Calculations on a chemically disordered alloy of Zr2.5Ti2.5Ge3 (P63/mcm) with r2SCAN yield an alloy mixing energy E_mix of 41.2 meV atom⁻¹, an interaction parameter Ω of 0.264 eV per shared site, a ρ of 6.51 g cm⁻³ and a relative volume deviation from Vegard's law of 0.9 %.

Calculations on a chemically disordered alloy of Ba4Nb1.5Ta0.5O9 (P63/m) with r2SCAN yield an alloy mixing energy E_mix of -0.1 meV atom⁻¹, an interaction parameter Ω of -0.005 eV per shared site, a ρ of 5.77 g cm⁻³ and a relative volume deviation from Vegard's law of 0.0 %.